Simulation summary

MgRbBO3 in P63/mmc, silicon on the boron site, 1 in every 6 substituted by DFT-PBEsol => substitution energy 1.6 eV
ordered inverse spinel TiZn2O4, copper on the zinc site (4-fold site), 1 in every 8 substituted by MACE-MPA-0 (machine-learned potential) => substitution energy 2.3 eV
Al10CrW in P312, gallium on the aluminum site (site 2 of 5), 1 in every 30 substituted by DFT-PBE => substitution energy 0.4 eV
Mo6TaTi in P4/mmm, magnesium on the titanium site, 1 in every 4 substituted by DFT-PBE => substitution energy 2.2 eV